Simulation summary

At the r2SCAN+rVV10 level, BaAl2Se4 (I4/m) shows a volume of 27.8 Å³/atom.

At the r2SCAN+rVV10 level, Hg2TcO4 (mercury technetium oxide) (I-42m, tetragonal) shows a volume of 16.4 Å³/atom.

According to r2SCAN+rVV10, Al2BiSb (aluminum bismuth antimonide) (I-42d, tetragonal) has a volume of 30.5 Å³/atom.

According to r2SCAN, the Sc-Zr-Au compound ScZrAu2 (Pm, monoclinic) has a volume of 20.2 Å³/atom.